First-principles data

- ZrO(SO4) (space group Pnma): HSE06 electronic permittivity 2.71, refractive index 1.65, birefringence 0.080, reflectance below the gap 0.060, electronic polarisability 9.80 Å³ per formula unit